Li3CoF6 in C2/m by r2SCAN+U → formation energy per atom -2.77 eV/atom
LiCaBe$_{2}$Si$_{2}$ in P$\bar{3}$m1, No. 164 by r²SCAN → formation energy per atom -0.22 eV/atom
PaFe in Cmcm, No. 63 by r²SCAN → formation energy per atom -0.01 eV/atom
LiFe$_{3}$Co$_{3}$P$_{4}$ in P$\bar{6}$m2, No. 187 by LDA → formation energy per atom -0.76 eV/atom
Rb$_{2}$KBiBr$_{6}$ in I4/m, No. 87 by r2SCAN+rVV10 → formation energy per atom -1.53 eV/atom
LiOH·H2O in C2/m by r2SCAN+rVV10 → formation energy per atom -1.39 eV/atom; vs observed: formation enthalpy -188.77 kcal/mol for LiOH(H2O) (single crystal, 298 K)
K2MgSnSe4 in I-42m by HSEsol → formation energy per atom -1.11 eV/atom
Ac3Te2I5 in P21/m by r2SCAN+D4 → formation energy per atom -1.80 eV/atom